Computed values

tetragonal Ca5Si2Sb (I4/mcm)
functional: PBEsol
G: 32 GPa
E-modulus: 77 GPa

rhombohedral Al2CuLi5 (R3m)
functional: r2SCAN
G: 24 GPa
E-modulus: 61 GPa

hexagonal Ni6TaTi (P-6m2)
functional: the Boltzmann equation for a metal (r²SCAN, scaled by Ziman's formula, with PBEsol's spin-orbit correction)
ρph(77 K) from Ziman's formula (r2SCAN, with any SOC correction): 3.35 μΩ·cm

orthorhombic PdZr3C (Cmcm)
functional: HSE06
remark: without scattering by electrons; metallic, and in good metals electrons carry most of the heat; the lattice part leaves out scattering by electrons, so may be too high
lattice thermal conductivity κa at room temperature (Boltzmann transport, HSE06 hybrid functional): 10.25 W/(m K)
phononic thermal conductivity κph parallel to the crystallographic b axis at room temperature from the BTE at the HSE06 level: 4.36 W/(m K)
HSE06 lattice thermal conductivity κ_lat in the c direction at room temperature from the phonon Boltzmann equation: 7.80 W/(m K)
mean lattice contribution to the thermal conductivity at room temperature with all elements monoisotopic (Boltzmann equation, HSE06): 8.12 W/(m K)
highest principal lattice thermal conductivity at room temperature from the Peierls–Boltzmann equation with the HSE06 hybrid functional: 10.25 W/(m K)

hexagonal Re2N (P6_3/mmc), (0001)-oriented surface
functional: PBEsol
work function φ: 5.81 eV

tetragonal NbSiO4 (I4_1/amd)
functional: a calculation of effective masses (r²SCAN on HSE06's structure, without spin-orbit coupling)
electron density-of-states effective mass: 5.43 m0
density of states effective mass of holes mdh: 1.70 m0
average effective mass of holes: 1.65 m0
smallest vertical gap to the next band up among states near the conduction band edge: 0.00 eV
lightest principal electron mass: 1.83 m0
effective electron mass mn* in the direction of largest mass: 4.37 m0

CuCdAlS3 (Cm)
functional: AMSET without the carriers' screening of phonons (r²SCAN's bands fitted to HSE06's, with spin-orbit coupling)
μe (AMSET, 900 K): 44 cm2/V·s
n-type PF_max at 900 K calculated with AMSET: 5.1 μW/(cm K²)
AMSET-predicted Seebeck coefficient α at 900 K for 10¹⁹ cm⁻³ electron doping: -256 μV/K
zT_max (n-type, 900 K, assumed κ_lat): 0.36
μe (AMSET, 900 K, second-best axis): 43 cm2/V·s
polar optical phonon scattering rate of electrons in the pure crystal at 900 K: 145.1 per ps

hexagonal WSm3O6Cl3 (P6_3/m), (10-10)-oriented surface
functional: r2SCAN
E_surf: 0.52 J/m2

fergusonite NbYO4 (C2/c)
functional: r2SCAN
K0: 150 GPa

triclinic TaTiSbO6 (P-1)
functional: r2SCAN
E_f: -2.72 eV atom⁻¹

orthorhombic NbTiBiO6 (Pna2_1), start: r²SCAN, carriers: electrons
functional: G₀W₀@r²SCAN, with spin-orbit coupling where it matters, averaged at 300 K, over all directions
⟨me*⟩ (G₀W₀): 2.469 m0

orthorhombic TcTiB2 (Pnma)
functional: linear response in r²SCAN
electron-phonon interaction constant λ: 0.48

monoclinic Ta2Fe4O9 (Cc)
functional: r²SCAN+U
maximum magnetic moment on an individual atom: 3.43 μ_B
volume magnetization μ0M: 0.00 T
FM stabilisation energy against the most favourable competing order: -11 meV per magnetic atom

rhombohedral RuTa4 (R-3m), spin-orbit: if heavy
functional: Ziman's formula (on r²SCAN's electron-phonon coupling, with PBEsol's spin-orbit correction)
temperature coefficient of the phonon-limited resistivity at room temperature (r2SCAN, with any spin-orbit correction): 0.359 % per K

orthorhombic ZnCd2S3 (Cmc2_1), temperature: 300
functional: Boltzmann equation in r²SCAN+rVV10
κl,avg (300 K, phonon BTE, r2SCAN): 7.75 W/(m K)
lattice contribution to the thermal conductivity along the least conducting axis at room temperature, calculated by solving the BTE with the r²SCAN functional: 7.34 W/(m K)
κL,max/κL,min at room temperature (r2SCAN, BTE): 1.11
r2SCAN BTE mode-averaged phonon linewidth normalized by frequency at room temperature: 0.89 %
wave-like tunneling fraction of the lattice thermal conductivity at room temperature from the Boltzmann transport equation with r2SCAN: 1.11 %

orthorhombic GaMn5 (Cmmm)
functional: r2SCAN
maximum magnetic moment on an individual atom: 3.83 μ_B
volume magnetization μ0M: 0.00 T
magnitude of the spin polarization at the Fermi level: 0.00 %